DFT results

| compound | system | functional | remark | binding energy Eb of the carbon 1s level with respect to the vacuum level of the surface without adsorbates (calibrated to one measured line) [eV] |
|---|---|---|---|---|
| Si(100)-2×1 surface saturated with H–Si–Si–OH dimers, all oriented the same way within a row | C atom (in a molecule with no bond to the surface; bonded to H, O and C) of intact adsorbed benzaldehyde, surface coverage 0.85 nm⁻² | r2SCAN ΔSCF on r2SCAN+rVV10 geometries | its lab check passed, but had no case like this; the surface is metastable, as it has a lower form; at best metastable, as a reacted form is lower; less sure, as electrons probably drifted into a level that the hole pulls down; a charge-transfer final state, so the main line may lie higher | 291.21 |